the iron cobalt germanide Fe₂CoGe (Pmmn, orthorhombic) was studied in DFT-r2SCAN, where its incompressibility equals 152 GPa. Within r²SCAN+U, the calcium cobalt niobium oxide Ca₂CoNbO₆ (P2₁/c, monoclinic) is found to have an incompressibility of 192 GPa.